Computed values

formula; space group; functional; effective mass of electrons [m_0]
Cu2HgSiTe3S; Cm, monoclinic; r²SCAN+rVV10; 0.18
C5H5N9; P-1, triclinic; r²SCAN+rVV10; 3.60